## cubic Cr13Sn3 (Pm-3m, cubic)
DFT (PBEsol) results
remark: doubtful
volume: 13.2 Å3/atom

## HgInPb (C2/m)
DFT (r2SCAN) results
volume: 28.5 Å3/atom

## HfNbS4 (P-3m1), +1.6% uniaxial strain along [1-100]
r2SCAN+rVV10 results
volume: 21.1 Å3/atom

## Sr2CoB2O6 (C2/m), +3% biaxial strain in the (001) plane
PET-OMat-S (machine-learned potential) results
volume: 12.2 Å3/atom

## tetragonal Cd3Be2S3Te2 (I-4m2, tetragonal)
PET-OMAD-S (machine-learned potential) results
volume: 23.5 Å3/atom

## orthorhombic InSnBi (Pnma, orthorhombic)
MACE-MPA-0 (machine-learned potential) results
volume: 30.1 Å3/atom

## triclinic C10H8Br2F2Sb2Pt (P-1, triclinic), (100) biaxial strain, ε = -1%
r2SCAN+D3(BJ) results
volume: 13.3 Å3/atom

## tetragonal HfTi2Zn3 (P4/mmm, tetragonal)
hybrid DFT (HSE06) results
volume: 16.2 Å3/atom